DFT results

Task: estimate the DFT (PBEsol) result for Fe substituting for Cr in KCr4O8 (I4/m) (12.5% Fe) (remark: doubtful).
Answer: D(E) averaged from about 0.4 eV below to about 0.4 eV above E_F 0.367 states/eV per atom, spin polarization P close to the Fermi level 99.11 %, cell spin magnetic moment 14 μB and max. atomic spin moment m_s 1.968 μB

Task: estimate the hybrid DFT (HSE06) result for a neutral Ga vacancy defect (Vac_Ga) (next to 2 As and 2 Sb) in Ga6PAs2Sb3 (Cm) (calculated in a cell of 36 atoms) (remark: doubtful).
Answer: cell spin magnetic moment 0.249 μB and max. atomic spin moment m_s 0.025 μB

Q: What does DFT (PBEsol) give for Cr incorporated on the Ga sublattice (Cr_Ga) in β-GaN (dopant: Cr, 3.7%)?
A: The cell spin magnetic moment is 2.926 μB and the max. atomic spin moment m_s is 2.216 μB.

Q: What does PBEsol+D3 give for a 2D form of 1T-SnS2 (2-layer slab)?
A: The ionization potential (IP) is 6.53 eV.
When SnS2 (P-3m1) is measured, the ionisation energy is 6.44 eV (single crystal, 300 K, slight surface contamination, possible band bending, XPS).

Task: estimate the DFT (PBEsol) result for a Cs2CaF4(001) slab (I4/mmm) (22.1 Å thick).
Answer: ionization potential (IP) 6.06 eV

Q: What does hybrid DFT (HSE06) give for Cu3Au-type MnPt3?
A: The D(E) averaged from about 0.4 eV below to about 0.4 eV above E_F is 0.507 states/eV per atom, the spin polarization P close to the Fermi level is 7.09 % and the max. atomic spin moment m_s is 4.339 μB.
Experiment gives it an ordered moment of 3.64 μB (Cu3Au type, for Mn).

Q: What does hybrid DFT (HSE06) give for Si incorporated on the C sublattice (Si_C) in V3C (Cmcm) (1/6 substitution)?
A: The D(E) averaged from about 0.4 eV below to about 0.4 eV above E_F is 0.381 states/eV per atom.

Task: estimate the DFT (r2SCAN) result for a Sc2In2GaN5(100) slab (C2/m) (4.6 Å thick).
Answer: E_surf 2.61 J/m²

Q: What does DFT (r2SCAN) give for FePb2 (I4/mcm)?
A: The D(E) averaged from about 0.4 eV below to about 0.4 eV above E_F is 0.576 states/eV per atom, the spin polarization P close to the Fermi level is -34.83 % and the max. atomic spin moment m_s is 3.002 μB.

Q: What does r2SCAN+SOC give for Hg incorporated on the Au sublattice (Hg_Au) in KAuC2 (P4/mmm) (1/8 substitution) (remark: doubtful)?
A: The energy of substitution is 1.28 eV.

Q: What does DFT (r2SCAN) give for Se incorporated on the Zn sublattice (Se_Zn) in ilmenite-type ZnGeO3 (1/8 substitution)?
A: The energy of substitution is 5.75 eV.

Q: What does DFT (r2SCAN) give for a RuPtNi3Al5(110) slab (P4mm) (6.3 Å thick)?
A: The D(E) averaged from about 0.2 eV below to about 0.2 eV above E_F is 0.476 states/eV per atom.

Task: estimate the DFT (r2SCAN) result for a NiB(110) slab (I4_1/amd) (4.1 Å thick).
Answer: average nearest-neighbor distance 1.888 Å, slab thickness d between the centres of the outermost atoms 2.852 Å and min. internuclear distance 1.759 Å

Q: What does DFT (LDA) give for Cs2TlVSe4 (I-42m)?
A: The harmonic average of the effective mass of holes over crystal directions is 1.441 m₀.

Task: estimate the DFT (r2SCAN) result for a MnNi2Ga3(110) slab (P4/mmm) (5.8 Å thick).
Answer: E_surf 1.24 J/m²

Q: What does DFT (PBEsol) give for As incorporated on the Si sublattice (As_Si) (next to 1 Mo, 5 Si and 4 W) in W3MoSi8 (Cmmm) (1/16 substitution)?
A: The D(E) averaged from about 0.4 eV below to about 0.4 eV above E_F is 0.172 states/eV per atom.

Q: What does DFT (PBEsol) give for MgBeSnPbP4 (I-4)?
A: The harmonic average of the effective mass of holes over crystal directions is 0.198 m₀, the polycrystalline shear modulus in the Voigt-Reuss-Hill approximation is 32.30 GPa, the modulus of elasticity (Hill average) is 83.08 GPa, the C11 is 88.75 GPa, the C12 is 52.03 GPa and the C13 is 49.71 GPa.

Q: What does DFT (LDA) give for Sr2Cu3S3O2 (Imm2)?
A: The D(E) averaged from about 0.4 eV below to about 0.4 eV above E_F is 0.495 states/eV per atom.

Q: What does PET-OMat-S (machine-learned potential) give for Ti4VGe3 (I4/mcm)?
A: The cell volume per atom is 15.6 Å3/atom.

Q: What does hybrid DFT (HSE06) give for a neutral native N interstitial (N_i) in Hf3GaN (Cmcm) (30-atom supercell, elemental reference states) (remark: doubtful: it includes the strain energy of another functional's geometry)?
A: The E_form is -1.27 eV.

Q: What does HISS give for Ca2PtP (Amm2)?
A: The D(E) averaged from about 0.2 eV below to about 0.2 eV above E_F is 0.489 states/eV per atom and the mean carrier speed at the Fermi energy is 3.682 10⁵ m/s.

Task: estimate the rVV10 result for a neutral S vacancy defect (Vac_S) (site 6 of 7) in Nb2Sn2S7Se (P3m1) (36-atom supercell, elemental reference states).
Answer: E_form 2.29 eV

Task: estimate the DFT (LDA) result for a sheet of Ca2HgI4 (R-3m) (2 layers).
Answer: cleaving energy 0.12 J/m²

Task: estimate the DFT (PBEsol) result for MgCd2ZnSe4 (P3m1).
Answer: C13 37.85 GPa, C33 89.97 GPa, C44 13.85 GPa, Poisson's ratio from the Hill-averaged bulk and shear moduli 0.359, speed of sound (longitudinal, polycrystalline) 3.858 km/s and transverse wave speed c_T in a polycrystalline solid 1.808 km/s

Q: What does hybrid DFT (HSE06) give for Al incorporated on the Ru sublattice (Al_Ru) in L12 NbRu3 (Pm-3m) (1/24 substitution) (remark: doubtful)?
A: The energy of substitution is -1.28 eV.

Task: estimate the DFT (PBEsol) result for a MnFePtNi3(110) slab (P4mm) (5.6 Å thick).
Answer: net magnetic moment μ 1.45 μ_B/atom

Q: What does DFT (PBEsol) give for a Mg3Y2Co2(100) slab (Cmmm) (3.7 Å thick)?
A: The average nearest-neighbor distance is 2.573 Å, the slab thickness d between the centres of the outermost atoms is 1.962 Å and the min. internuclear distance is 2.165 Å.

Task: estimate the PET-OMat-S (machine-learned potential) result for a neutral Na vacancy defect (Vac_Na) in NaIrS2 (R-3m) (28-atom supercell, elemental reference states).
Answer: E_form 1.40 eV

Task: estimate the DFT (LDA) result for Au incorporated on the Ag sublattice (Au_Ag) in AgInGa2 (P4/mmm) (1/8 substitution).
Answer: D(E) averaged from about 0.4 eV below to about 0.4 eV above E_F 0.357 states/eV per atom

Q: What does DFT (r2SCAN) give for Cd substituting for In (site 3 of 3) in Ba2Mg3In4Al (P-4m2) (1 in 16)?
A: The D(E) averaged from about 0.4 eV below to about 0.4 eV above E_F is 0.424 states/eV per atom.

Q: What does DFT (r2SCAN) give for a SrLa7(100) slab (Immm) (5.5 Å thick)?
A: The average nearest-neighbor distance is 3.585 Å, the slab thickness d between the centres of the outermost atoms is 4.227 Å and the min. internuclear distance is 3.439 Å.

Q: What does DFT (r2SCAN) give for Li incorporated on the Al sublattice (Li_Al) in AgAlO2 (P6_3/mmc) (1/8 substitution)?
A: The cell spin magnetic moment is 2 μB and the max. atomic spin moment m_s is 0.159 μB.